With r2SCAN+rVV10, we obtain for a surface Co atom (bonded to 9 Co, and to Br of the adsorbate; 0.1 Å above the adsorbate-free surface's top heavy atom; one of 6 alike) beside reacted Br2 (split into 2 × Br (on Co)) on bare (0001)-oriented cobalt surface (areal coverage of 1.19 per square nanometer) (remark: other products may be lower) a shortest Co–Co bond length of 2.42 angstrom, a longest Co–Co bond length of 2.55 angstrom and an interatomic distance of the Co-Br bond (substrate to adsorbate) of 2.47 angstrom.